DFT results

| compound | space group | system | functional | result |
|---|---|---|---|---|
| YScSn | P4/nmm | neutral Sn-on-Sc antisite, 24-atom cell | DFT-PBEsol | density of states within about 0.4 eV of the Fermi energy 1.046 states/eV per atom |
| rhombohedral Ti2MoCo9 | R3m | neutral vacancy on the Co sublattice (V_{Co}) (site 2 of 3), 36-atom cell | DFT-r2SCAN | density of states within about 0.4 eV of the Fermi energy 0.795 states/eV per atom; near-EF spin polarization -56.37 %; total spin moment per cell 19.16 μ_B; largest local spin magnetic moment μ_spin 1.486 μ_B |